Calculated properties

1. BaCo₂F₆ (P3̄1m, No. 162), +2.4% strain along [112̄0], no Poisson relaxation: PBEsol+DMFT largest lasting moment of a d shell in the paramagnet 2.935 μB, largest instantaneous moment of a d shell 2.946 μB
2. rock-salt BaO (Fm-3m): HSE06 calculated smallest direct gap 3.324 eV [lab value: smallest direct gap 3.98 eV (NaCl type, single crystal, 2 K, direct gap at X point)]